First-principles data

[optB88-vdW//rev-vdW-DF2] BC* on Rh(211) (remark: the same calculation in rev-vdW-DF2 missed its lab check): E_form (ref. BH₃(g), CH₄(g), H₂(g)) = -0.18 eV
[optB88-vdW//rev-vdW-DF2] CH₃C(O)₂CHC(CH₂)O* on Mo(111) (remark: the same calculation in rev-vdW-DF2 missed its lab check): E_form (ref. CH₄(g), H₂O(g), H₂(g)) = 1.67 eV
[HISS] interstitial Cl in amorphous In-Ga-Zn oxide (In:Ga:Zn = 2:3:1), at a site where it rests at charge -1 as a chloride ion, with Cl bonded to In at 2.56 Å, In at 2.74 Å, Fermi level at the conduction band minimum, against ½Cl2 (remark: a learned potential made the glass; not checked against measurements; one site in one model; includes a lasting rearrangement of the glass): charged-state formation energy (q = -1) = -0.99 eV
[r²SCAN+rVV10//rev-vdW-DF2] cyclic adsorbate cyclo[C(CHC)CHCHCHCH] on a Ru(101̄1) slab (remark: the same calculation in rev-vdW-DF2 missed its lab check): formation energy relative to CH₄(g) and H₂(g) = 5.92 eV
[RPBE//rev-vdW-DF2] Al(N,N'-dimethylacetamidinate)(CH₃) fragment on Al/Sc-terminated Al₃Sc(111), Me-amd: N,N'-dimethylacetamidinate (remark: the same calculation in rev-vdW-DF2 missed its lab check): formation energy ΔEf with respect to solid aluminum and gaseous CH₄, NH₃ and H₂ = 4.90 eV
[r²SCAN] interstitial molecular O₂ in amorphous Ga₂O₃, EF = E_CBM, with respect to O₂(g), site bordering a void, geometry at charge 0: spin-triplet O₂, both O atoms without metal bonds (remark: a learned potential made the glass; not checked against measurements, and a related check on crystals missed; without dispersion; one site in one model): charged-state formation energy (q = 0) = 0.26 eV, charged-state formation energy (q = -1) = -0.56 eV, charged-state formation energy (q = -2) = -1.05 eV
[r²SCAN] amorphous indium gallium oxide (In:Ga = 3:1 in atomic ratio) with interstitial fluorine, site where it relaxes to a fluoride ion in charge state -1, F coordinated to two In atoms at 2.20 and 2.24 Å, EF at the CBM, relative to ½F₂ (remark: a learned potential made the glass; not checked against measurements; one site in one model): charged-state formation energy (q = -1) = -3.03 eV
[RPBE//rev-vdW-DF2] adsorbed NH on Si-terminated NbSi₂(101̄2) (remark: the same calculation in rev-vdW-DF2 missed its lab check; the surface itself rearranges): formation energy relative to NH₃(g) and H₂(g) = -0.51 eV
[rev-vdW-DF2] NH₂ adsorbed on the Ni/Si-terminated NiSi(111) surface (remark: this method missed its lab check): formation energy relative to NH₃(g) and H₂(g) = -1.04 eV
[optB88-vdW//rev-vdW-DF2] CH₃CH₂CHC* on Co(0001) (remark: the same calculation in rev-vdW-DF2 missed its lab check): formation energy relative to CH₄(g) and H₂(g) = 2.97 eV
[DD-PBE0] chlorine interstitial in low-density a-InGaZnO₄ with a density of 5.24 g cm⁻³, site optimized at q = -1 to chloride, Cl bound to Zn, In and In neighbors at 2.47, 2.64 and 2.71 Å respectively, εF at the CBM, Cl chemical potential from ½Cl₂ (remark: a learned potential made the glass; not checked against measurements; one site in one model): charged-state formation energy (q = -1) = -2.00 eV
[rev-vdW-DF2] atomic Si adsorbed on Si-terminated Mo3Si(110) (remark: this method missed its lab check): formation energy relative to SiH₄(g) and H₂(g) = -0.57 eV
[optB88-vdW//rev-vdW-DF2] CH₂CC adsorbed on the Al/Co-terminated CoAl(110) surface (remark: the same calculation in rev-vdW-DF2 missed its lab check): formation energy relative to CH₄(g) and H₂(g) = 3.65 eV
[r²SCAN] amorphous indium zinc oxide (In:Zn = 1:3 in atomic ratio) with interstitial oxygen, at a site where it rests at charge 0 as a peroxide ion, with O bonded to Zn at 1.94 Å, Zn at 2.08 Å, Zn at 2.15 Å, and O bonded to Zn at 1.99 Å, Zn at 2.14 Å, Zn at 2.29 Å, Fermi level at the conduction band minimum, against ½O2 (remark: a learned potential made the glass; not checked against measurements, and a related check on crystals missed; a single hole may be bound too weakly; one site in one model; includes a lasting rearrangement of the glass; a lower form of another sort isn't counted): charged-state formation energy (q = -1) = 0.57 eV
[DD-PBE0] self-trapped holes (peroxide, charge state +2) in amorphous In-Zn-O (In:Zn = 1:1), localized within a few Å of an O site at the valence band maximum, originally coordinated by two Zn (1.91, 1.95 Å) and one In (2.09 Å), Fermi level at the CBM, referenced to the pristine film (remark: a learned potential made the glass; not checked against measurements, and a related check on crystals missed; one site in one model): charged-state formation energy (q = +2) = 3.53 eV
[rev-vdW-DF2] Al(CH3CH(CH2)CH3)3I adsorbed on Al-terminated θ-CuAl2(001) (remark: this method missed its lab check): formation energy ΔEf with respect to solid aluminum and gaseous CH₄, HI and H₂ = 4.83 eV